First-principles data

- amorphous Al2O3 with 7.2 OH per nm², Cl atom (bonded to Si; Cl-Si 2.08 Å) of intact adsorbed SiMeCl3, coverage 0.90 per nm²: r2SCAN+rVV10 (remark: one small patch, and a learned potential made the glass; the surface is metastable, as it has a lower form; at best metastable, as a reacted form is lower; a bond of the surface opens) height z (z = 0 at the top heavy atom of the adsorbate-free surface) -0.2 Å
- Ru (P63/mmc), Cu on Ru's site at the coherent twin boundary on (10-12): r2SCAN (remark: not checked against measurements; the reference site may not be converged) E_seg at the tighter in-plane site of the fault, negative for binding -0.457 eV